Computed values

gaseous GaMe2(OH) by PBE0-D3(BJ) -> shortest Ga-C distance, centre to ligand 1.944 Å, longest Ga–C distance from central atom to ligand 1.954 Å, Ga-L bond length (L bound through O) 1.796 Å, intrinsic atomic orbital charge on the central Ga 1.06 e, q_Bader(Ga), central atom 1.47 e
gaseous GaMe2(OSiH3)⁺, doublet, cation of: dimethyl(siloxo)gallium by ωB97X-D3(BJ) -> length of the shortest bond between central Ga and ligand C 1.928 Å, largest Ga–C separation between centre and ligand 2.253 Å, d(Ga–O) 1.709 Å, bond angle ∠(C–Ga–C) 107 deg, smallest carbon–gallium–oxygen angle 103 deg, widest angle at gallium between Ga–C and Ga–O bonds 149 deg
gaseous GaMe2(CH2SiMe3) by PBE0-D3(BJ) -> shortest Ga-C distance, centre to ligand 1.959 Å, longest Ga–C distance from central atom to ligand 1.964 Å, intrinsic atomic orbital charge on the central Ga 0.92 e, q_Bader(Ga), central atom 1.32 e
gaseous Ga(allyl)2, name: bis(allyl)gallium by ωB97X-D3(BJ) -> length of the shortest bond between central Ga and ligand C 2.026 Å, largest Ga–C separation between centre and ligand 3.510 Å, allyl-Ga-allyl angle 101 degrees
gaseous GaMe2(OH)⁺, doublet, cation of: hydroxodimethylgallium by ωB97X-D3(BJ) -> length of the shortest bond between central Ga and ligand C 1.931 Å, largest Ga–C separation between centre and ligand 2.291 Å, d(Ga–O) 1.729 Å, bond angle ∠(C–Ga–C) 105 deg, smallest carbon–gallium–oxygen angle 96 deg, widest angle at gallium between Ga–C and Ga–O bonds 159 deg
gaseous GaMe2(OCH2CF3)⁺, doublet, cation of: dimethyl(2,2,2-trifluoroethoxo)gallium by ωB97X-D3(BJ) -> length of the shortest bond between central Ga and ligand C 1.932 Å, largest Ga–C separation between centre and ligand 2.252 Å, d(Ga–O) 1.767 Å, bond angle ∠(C–Ga–C) 105 deg, smallest carbon–gallium–oxygen angle 101 deg, widest angle at gallium between Ga–C and Ga–O bonds 149 deg
gaseous GaMe2(OtBu)⁻, doublet, anion of: (tert-butoxo)dimethylgallium by ωB97X-D3(BJ) (remark: the ion is at best metastable) -> length of the shortest bond between central Ga and ligand C 2.023 Å, largest Ga–C separation between centre and ligand 2.036 Å, d(Ga–O) 1.904 Å, bond angle ∠(C–Ga–C) 112 deg, smallest carbon–gallium–oxygen angle 102 deg, widest angle at gallium between Ga–C and Ga–O bonds 109 deg
gaseous GaMe(iPr)⁺, singlet, cation of: isopropyl(methyl)gallium by ωB97X-D3(BJ) -> length of the shortest bond between central Ga and ligand C 1.912 Å, largest Ga–C separation between centre and ligand 1.936 Å, bond angle ∠(C–Ga–C) 179 deg
gaseous GaMe(iPr), name: isopropyl(methyl)gallium by ωB97X-D3(BJ) -> length of the shortest bond between central Ga and ligand C 1.996 Å, largest Ga–C separation between centre and ligand 2.015 Å, bond angle ∠(C–Ga–C) 116 deg
gaseous Ga(C5Me5)Me2⁺, doublet, rearranged, cation of: dimethyl(pentamethylcyclopentadienyl)gallium by ωB97X-D3(BJ) -> shortest Ga–C distance 1.942 Å
gaseous Ga(C5Me5)⁺, doublet, cation of: (pentamethylcyclopentadienyl)gallium by ωB97X-D3(BJ) (remark: a structure keeps a stray imaginary mode) -> length of the shortest bond between central Ga and ligand C 2.685 Å, largest Ga–C separation between centre and ligand 2.709 Å
gaseous GaCpCl2⁺, doublet, rearranged, cation of: dichloro(cyclopentadienyl)gallium by ωB97X-D3(BJ) -> shortest Ga–C distance 2.066 Å, shortest Ga–Cl distance 2.090 Å
gaseous GaMe2(O2CH)⁺, doublet, cation of: (formato)dimethylgallium by ωB97X-D3(BJ) -> length of the shortest bond between central Ga and ligand C 1.934 Å, largest Ga–C separation between centre and ligand 2.255 Å, r(Ga-O) (center to ligand) 1.957 Å, bond angle ∠(C–Ga–C) 106 deg, smallest carbon–gallium–oxygen angle 101 deg, widest angle at gallium between Ga–C and Ga–O bonds 136 deg
gaseous GaMe(OMe)2⁺, doublet, rearranged, cation of: dimethoxo(methyl)gallium by ωB97X-D3(BJ) -> shortest Ga–C distance 1.912 Å, shortest Ga–O distance 1.756 Å
gaseous GaMe2(iPr)⁻, doublet, anion of: isopropyldimethylgallium by ωB97X-D3(BJ) (remark: the ion is at best metastable) -> length of the shortest bond between central Ga and ligand C 2.038 Å, largest Ga–C separation between centre and ligand 2.046 Å, θ_min(C–Ga–C) 109 deg, maximum bond angle θ(C-Ga-C) 110 deg
gaseous GaMe3(OH2)⁻, doublet, in loosely held pieces, anion of: aquatrimethylgallium by ωB97X-D3(BJ) (remark: the ion is at best metastable) -> shortest Ga–C distance 2.033 Å, d(Ga–O) 3.577 Å
gaseous GaMe2(PH3)⁻, singlet, anion of: dimethyl(phosphine)gallium by ωB97X-D3(BJ) -> length of the shortest bond between central Ga and ligand C 2.089 Å, largest Ga–C separation between centre and ligand 2.099 Å, d(Ga–P) 3.074 Å, bond angle ∠(C–Ga–C) 96 deg, smallest carbon–gallium–phosphorus angle 89 deg, widest angle at gallium between Ga–C and Ga–P bonds 112 deg